Computed values

| Crystal | System | Method | Remark | ⁶³Cu anisotropic hyperfine constant b (A∥ = a + 2b) [MHz] |
|---|---|---|---|---|
| corundum (Al<sub>2</sub>O<sub>3</sub>) | Cu<sub>i</sub>–Zn<sub>Al</sub> center, charge +1, spin 1/2, about C1 symmetry, nucleus: Cu with 6 O at 1.95 to 2.09 Å, 1 Zn at 2.18 Å and 1 Al at 2.28 Å, part of the defect and with the most spin | HSE06 | transition-metal guests' couplings missed their lab check; the orbital term is left out, and may be large | -277 |